Simulation summary

Q: What does B2GP-PLYP-D3(BJ)//ωB97X-D3(BJ) give for the gas-phase ion-pair formation e⁻ + nOctSH → CH3CH2CH2CH2CH2CH2CH2⁺ (rearranged) + CH2SH⁻ + e⁻ (parent molecule: 1-octanethiol) (remark: not checked against measurements)?
A: The Eth (thermochemical, 0 K) is 9.78 eV.

Q: What does PBE0-D3(BJ)//ωB97X-D3(BJ) give for the gas-phase ion-pair formation e⁻ + IrCl(OH) → Ir(OH)⁺ + Cl⁻ + e⁻ (remark: not checked against measurements)?
A: The Eth (thermochemical, 0 K) is 9.19 eV.